Calculated properties

At the HSE06 ΔSCF on r2SCAN+rVV10 geometries level, a C atom (bonded to 3 H and Al, and to Al of the surface; one of 2 alike) of intact adsorbed AlMe2Cl on bare α-Al2O3(0001) (coverage 0.73 per nm²) (remark: not checked against measurements) shows a shift in C 1s binding energy from that of C bonded to 3 H and Al in gas-phase dimethylaluminum chloride (DMAC) of -0.41 eV.
According to optB88-vdW//rev-vdW-DF2, the reaction Ir(cyclo[C(CHCH3)CHCHCHCH])* → Ir* + cyclo[C(CHCH3)CHCHCHCH]* on Ir(111) precovered with 5.8 O per nm² (1.03 nm² cell) (remark: the same calculation in rev-vdW-DF2 missed its lab check on clean surfaces' barriers; the path may rise further; only an estimate, as no saddle converged) has an activation barrier relative to the adsorbed reactant of 1.77 eV and a reverse barrier referenced to the products adsorbed separately of 2.00 eV.
According to r²SCAN, arsenic-doped germanium (Fd-3m) with a substitutional dopant concentration of 2.0×10²⁰ cm⁻³ (0.463 at.%) (periodic array of neutral dopants, at the undoped r2SCAN lattice, conduction band edge taken at L) (remark: the same calculation in HSE06 missed its lab check) has a spin-orbit-induced relative change in m*_opt of the undoped host at equivalent rigid-band electron doping of 0.0 %.
At the transition-state theory on rev-vdW-DF2//r2SCAN+rVV10 level, the etch step (*Si)3SiCl + HCl(g) → (*Si)2SiCl2 + *SiH (HCl breaking the Si-Si back bond) on Si(111) capped by a monolayer of H, one on each topmost Si (1.15 nm² cell) (remark: r2SCAN+rVV10 missed its lab check on barriers; a higher saddle may lie on the way; a lower path may exist; other bonds change too) shows a common logarithm of the reaction frequency per free site in s⁻¹ at 25 °C, gas supplied at 1 Torr of -25.9, a common logarithm of the reaction frequency per free site in s⁻¹ at 250 °C, gas supplied at 1 Torr of -13.5, a common logarithm of the reaction frequency per free site in s⁻¹ at 600 °C, gas supplied at 1 Torr of -6.8, a log10 k (k in s⁻¹) at 25 °C, starting from the adsorbed state of -19.4 and a log10 k (k in s⁻¹) at 250 °C, starting from the adsorbed state of -6.0.
According to HSE06 (relaxed in HSE06), interstitial O in amorphous In-Zn-O with an In/Zn atomic ratio of 1/3 (at a site where it rests at charge 0 as a peroxide ion, with O bonded to Zn at 1.95 Å, In at 2.21 Å, and O bonded to Zn at 1.95 Å, Zn at 2.06 Å) (remark: a learned potential made the glass; not checked against measurements, and a related check on crystals missed; one site in one model; includes a lasting rearrangement of the glass) has an effective electron correlation energy (U) of -1.45 eV.
At the r2SCAN+rVV10 level, the ferroelectric orthorhombic phase of ZrO₂ with 6.25% Si on cation sites, the dopants filling neighbouring cation layers perpendicular to [010] one after another (stress-free, Zr30Si2O64 cell) (remark: not checked against measurements) shows a mean optical dielectric constant of 4.95.
According to r²SCAN, an O atom (bonded to 1 Ga and 2 Zn; 3.70 Å from the defect) at an O vacancy (charge +2; the missing O was bonded to 1 In and 2 Zn; nearest metals In at 2.1 Å, Zn at 2.3 Å, Zn at 3.0 Å, Ga at 3.3 Å and Zn at 3.4 Å) in non-crystalline In–Ga–Zn oxide with [In]:[Ga]:[Zn] = 1:3:6 (remark: such values missed their lab check; a learned potential made the glass) has an electric quadrupole coupling constant C_Q of the O-17 nucleus of 6.56 MHz and an asymmetry ηQ of the quadrupole coupling tensor of 0.28.
At the r2SCAN on r2SCAN+rVV10 geometries level, a C atom (in C6H5S; bonded to H and 2 C, and to Co of the surface; C-C 1.43 to 1.44 Å, C-surface Co 2.04 Å; one of 2 alike) of reacted PhSH (split into C6H5S (on Co) and H (on Co)) on clean Co(0001) (coverage 1.19 per nm²) (remark: other products may be lower) shows a C Bader charge (ground state) of -0.10 e, a final-state partial charge on C from Bader analysis, including the charge of the core hole of -1.26 e and a change in adsorbate Bader electron population from the ground state to the core-hole state (overestimates electron transfer) of 0.89.
At the r²SCAN level, a Zn atom (bonded to 4 O; to 5 O without the defect; 3.86 Å from the defect) at interstitial H (charge +1; as a hydroxyl; nearest metals Zn at 2.3 Å, Zn at 2.4 Å, Zn at 2.4 Å, In at 2.5 Å and Ga at 3.0 Å) in non-crystalline In–Ga–Zn oxide with [In]:[Ga]:[Zn] = 4:2:3 (remark: such values missed their lab check; a learned potential made the glass; the sign means little, as η is near 1) shows a C_Q(⁶⁷Zn) of -15.0 MHz and an asymmetry ηQ of the quadrupole coupling tensor of 0.92.
At the PBEsol level, iridium incorporated on the aluminum sublattice (Ir(Al)) in B2 NiAl (remark: not checked against measurements) shows a trace of the relaxation volume tensor of 1.6 Å3, a formation energy sensitivity to equibiaxial tensile strain in the (001) plane, ∂E_form/∂ε of -12 meV/% and a dE_f/dε (uniaxial stress ∥ [100], tensile ε > 0) of -4 meV/%.
At the DD-RSH-CAM level, tungsten incorporated on the scandium sublattice (W(Sc)) in ordered Sc₀.₁₂₅Al₀.₈₇₅N in No. 8 (an ordered alloy) (remark: spin-orbit coupling matters here, and is left out; less sure for a partly filled d or f shell) shows a (3+/2+) charge transition level above the VBM of 2.39 eV, a (3+/2+) charge transition level below the CBM of 3.63 eV, a (2+/+) charge transition level above the VBM of 2.96 eV, a (2+/+) charge transition level below the CBM of 3.05 eV, a (+/0) charge transition level above the VBM of 4.68 eV and a donor ionization energy (+/0) of 1.33 eV.
According to r²SCAN, layered hexagonal (held flat) Al0.75Sc0.25N with Lu on 4.17% of the cation sites (stress-free, one quasi-random Al34Sc12Lu2N48 cell) (remark: not checked against measurements) has a unit-cell edge length a of 3.421 angstrom and a c of 4.301 angstrom.
According to PBE0-D3(BJ)/SMD//B3LYP-D4, Si-H bond cleavage in SiH(SiH₃)₂-H (Si cluster model) by aqueous HF (3 further explicit waters, etchant at 1 mol/L, associative path) (remark: this method missed its lab check; the change with temperature is unreliable) has a base-10 logarithm of the per-bond Eyring rate in s⁻¹ at 80 °C and an etchant concentration of 1 mol L⁻¹ of -0.9.
At the r2SCAN+rVV10 level, the ligand transfer O* + SOCl2 → O-SOCl* + Cl*, which hands Cl to a top Cu atom (originally bonded to 1 O) on bare (111) facet of Cu₂O (1.24 nm² cell) (remark: not checked against measurements; a higher saddle may lie on the way; a lower path may exist; the path was followed in a higher electronic state; the saddle covers only a later part of the step; the saddle may be that of another motion) shows a transition-state energy relative to the separated reactants of -1.91 eV.
At the ωB97M-V//r2SCAN+rVV10 level, the reaction Ga(Me2amd)* + 2 F* → Ga vacancy + GaF2(Me2amd)(g) (Me2amd = N,N'-dimethylacetamidinate) at a top Ga atom (originally bonded to 5 F) on five-coordinate site of GaF₃(011̄2) (2.01 nm² cell) (remark: not checked against measurements) shows an energy to desorb the etch product of 5.44 eV.
At the r²SCAN level, Ca-substituted polar orthorhombic Hf₀.₅Zr₀.₅O₂ with Ca on 3.12% of cation sites and 1.56% of the O sites vacant to compensate it (clamped to the polar phase's (111) plane at -1% biaxial strain, in its own lowest orientation, one quasi-random Zr16Hf15CaO63 cell) (remark: not checked against measurements) shows a shortest edge length of the pseudo-cubic unit cell of 5.042 angstrom, a second-longest pseudocubic lattice parameter of 5.083 angstrom and a longest pseudocubic lattice constant of 5.244 angstrom.